First-principles data

Q: What does HSE06 hybrid DFT give for Si substituting for P in Sr2PAt (space group R-3m) (1 in 7)?
A: The calculated electronic gap between occupied and empty levels is 0.982 eV, the net spin magnetization integrated over the cell is 1 Bohr magnetons and the largest atomic spin magnetic moment is 0.192 Bohr magnetons.

Task: estimate the PBE0 result for substitutional Mo on the Si site in tribarium silicate (Ba3SiO5) (space group I4/mcm) (1-in-4 replacement).
Answer: calculated electronic gap between occupied and empty levels 2.467 eV and net spin magnetization integrated over the cell 2 Bohr magnetons

Q: What does HISS give for substitutional Zn on the Bi site in copper bismuth oxide (Bi2CuO4) (space group P4/ncc) (1-in-8 replacement) (remark: not the ground state)?
A: The calculated electronic gap between occupied and empty levels is 0.128 eV, the net spin magnetization integrated over the cell is 3 Bohr magnetons and the largest atomic spin magnetic moment is 0.739 Bohr magnetons.

Task: estimate the DD-RSH-CAM result for a neutral Be vacancy defect in K4BeAs2 (space group R-3m) (49 atoms/cell).
Answer: calculated electronic gap between occupied and empty levels 1.599 eV

Q: What does BLYP give for CuNb2O6 (space group P-1) (remark: not the ground state)?
A: The calculated electronic gap between occupied and empty levels is 0.311 eV.

Q: What does r2SCAN+rVV10 give for Pt5S4Se6 (space group P3m1)?
A: The calculated electronic gap between occupied and empty levels is 0.120 eV.

Task: estimate the B1WC result for Sc3VO6 (space group R-3).
Answer: calculated electronic gap between occupied and empty levels 2.235 eV and largest atomic spin magnetic moment 1.808 Bohr magnetons

Q: What does HSE06 hybrid DFT give for In15NiSe16 (space group P3m1)?
A: The calculated electronic gap between occupied and empty levels is 0.022 eV and the largest atomic spin magnetic moment is 1.591 Bohr magnetons.

Q: What does HSE06 hybrid DFT give for Cl substituting for S (next to 1 Sn and 2 Ti) in a sheet of Hf2Ti2SnS10 (1 in 30)?
A: The calculated electronic gap between occupied and empty levels is 0.000 eV.

Q: What does r2SCAN+rVV10 give for Fe substituting for Cd in Cu2CdSnTe4 (space group I-42m) (1 in 4) (remark: doubtful: the moment doesn't fit the electron count, so bands are partly filled on this k-mesh)?
A: The calculated electronic gap between occupied and empty levels is 0.000 eV.

Task: estimate the BEEF-vdW result for substitutional In on the Ge site in SnGeSi6 (space group Pmm2) (1-in-4 replacement).
Answer: calculated electronic gap between occupied and empty levels 0.000 eV

Q: What does r2SCAN0 give for a neutral Zn vacancy in Sr2ZnO3 (space group Immm) (30-atom cell)?
A: The calculated electronic gap between occupied and empty levels is 1.999 eV, the net spin magnetization integrated over the cell is 2 Bohr magnetons and the largest atomic spin magnetic moment is 0.371 Bohr magnetons.